Calculated properties

* ZrTi₅N₆ (131) surface (C2/m): PET-MAD, on structures that it relaxed and DFT didn't (remark: on (131), O next to Zr, H to N and Zr) energy barrier for H₂O(ads) dissociation from a machine learning force field (MLFF), with structures optimised by the same model 0.43 eV, transition-state energy for H₂O dissociation (MLIP energies and geometries) -0.36 eV